Q: What does r²SCAN+U give for La3AlO6 (space group Cmc21)?
A: The net magnetization is 0.0 Bohr magnetons per atom.

Task: estimate the r²SCAN+rVV10 result for CdIn4Sb4S (space group Cm).
Answer: compression modulus 47 GPa

Task: estimate the r²SCAN+rVV10 result for the (40-1) surface of Rb3Hg4Bi2 (space group C2/m).
Answer: work function Φ 3.0 eV

Q: What does r²SCAN+U give for NiGeO2 (space group C2/m)?
A: The cell volume per atom is 11 Å³/atom.

Q: What does r²SCAN give for the (102) surface of BeZnSi2P4 (space group I-42m, #121)?
A: The specific surface energy is 1.0 J m⁻².

Q: What does HSE06, with r²SCAN's spin-orbit correction give for CaBi2O5 (space group Pbca, #61)?
A: The theoretical cell absorber E_g is 1.69 eV.

Task: estimate the r²SCAN result for CuRuO4 (space group Cmmm, #65).
Answer: cell volume per atom 10 Å³/atom

Task: estimate the r²SCAN+rVV10 result for GaAlTe3 (space group Cc).
Answer: crystallographic density D_x 5.07 g/cm3, formation energy with respect to competing phases 2 meV atom⁻¹ and cohesion energy 3.31 eV/atom

Q: What does r²SCAN+rVV10 give for Cd4TeSe2S (space group I-42m, #121)?
A: The shear modulus G is 15 GPa and the E is 40 GPa.

Q: What does r²SCAN give for LaIrO3 (space group Pnma)?
A: The net magnetization is 0.0 Bohr magnetons per atom.

Task: estimate the HSE06 fit to orders result for O3-NaCrO2 (space group R-3m) (transition: Néel).
Answer: Curie-Weiss temperature from HSE06 energy mapping -152 K
In experiments on NaCrO2 (R-3m), the Curie-Weiss temperature is -290 K.

Q: What does r²SCAN give for ScSn2 (space group I41/amd, #141)?
A: The net magnetization is 0.0 Bohr magnetons per atom.

Task: estimate the HSE06 result for LaNiSb (space group F-43m, #216).
Answer: theoretical E_gap 0.7 eV

Task: estimate the r²SCAN result for the (001) surface of LiAl3P2Se2 (space group P-4m2).
Answer: specific surface energy 0.5 J m⁻²

Q: What does r²SCAN+rVV10 give for Hf2ZrN4 (space group Cmcm, #63)?
A: The cell volume per atom is 12 Å³/atom.

Task: estimate the r²SCAN result for TiVW2 (space group Fm-3m, #225).
Answer: shear modulus G 56 GPa and E 156 GPa

Task: estimate the r²SCAN result for LiCuO2 (space group C2/m, #12) (remark: the crystal is unstable).
Answer: energy required to liberate one O2 molecule 1.18 eV per molecule

Task: estimate the r²SCAN result for NbMn2 (space group P63/mmc, #194).
Answer: maximum local magnetic moment 2.98 Bohr magnetons, magnetisation μ_0M 0.00 T and absolute value of the spin polarization at E_F 0.00 %

Q: What does r²SCAN+rVV10 give for the (151) surface of PrSn2 (space group Cmmm, #65)?
A: The specific surface energy is 0.9 J m⁻².

Q: What does DD-r²SCANH with spin-orbit coupling give for KCu2NbS4 (space group Ama2, #40)?
A: The DD-r2SCANH minimum direct gap minus fundamental gap is 0.02 eV.

Task: estimate the the Wannier-Mott model (on r²SCAN's masses and permittivity) result for Ba3AlSb3 (space group Cmce, #64) (remark: by the Wannier-Mott model).
Answer: theoretical exciton binding energy included in the optical gap 0.04 eV

Q: What does HSE06 give for Na2Sn2S3 (space group C2/m, #12)?
A: The theoretical minimum direct band gap is 1.98 eV and the theoretical energy gap including spin-orbit interaction is 1.68 eV.

Task: estimate the constrained RPA (on r²SCAN's bands without spin) result for Al2VO5 (space group Cmcm) (bands: r2scan).
Answer: cRPA Hubbard U for the frontier d bands 4.2 eV, cRPA Hund's coupling J for the frontier d bands 0.42 eV, frontier d-band interaction-to-bandwidth ratio U/W (cRPA) 1.91 and ratio of the intersite electron-transfer energy cost to the hopping-induced orbital broadening 4.15

Q: What does derived from diffusion Monte Carlo on cohesion (with LDA's fixed nodes) and from the RPA on formation and cohesion (on r²SCAN's orbitals) give for diamond cubic Si (space group Fd-3m)?
A: The cohesive energy missed by the RPA is 0.18 eV/atom.